First-principles data

At the DFT (r2SCAN) level, Zr3Zn2O [P4132] shows a mean atoms-in-molecules (AIM) charge on Zr of 1.07 e, a mean atoms-in-molecules (AIM) charge on Zn of -0.85 e and a mean atoms-in-molecules (AIM) charge on O of -1.50 e.
According to r2SCAN+rVV10, C14H11CrNO2 [P-1] has a mean atoms-in-molecules (AIM) charge on N of -1.31 e, a mean atoms-in-molecules (AIM) charge on H of 0.08 e, a mean atoms-in-molecules (AIM) charge on Cr of 1.21 e, a mean atoms-in-molecules (AIM) charge on C of 0.12 e and a mean atoms-in-molecules (AIM) charge on O of -1.25 e.
According to DFT (r2SCAN), SrBeAsH [P3m1] has a mean atoms-in-molecules (AIM) charge on Sr of 1.44 e, a mean atoms-in-molecules (AIM) charge on Be of 1.54 e, a mean atoms-in-molecules (AIM) charge on As of -2.13 e and a mean atoms-in-molecules (AIM) charge on H of -0.86 e.
According to DFT (r2SCAN), Ca4CuIn [C2/c] has a mean atoms-in-molecules (AIM) charge on Ca of 1.19 e, a mean atoms-in-molecules (AIM) charge on Cu of -1.93 e and a mean atoms-in-molecules (AIM) charge on In of -2.85 e.